compound & space group & system & theory & surface energy [J/m²] \\
\hline
Co5Ir2 & C2/m & (112) surface & r2SCAN meta-GGA & 2.2 \\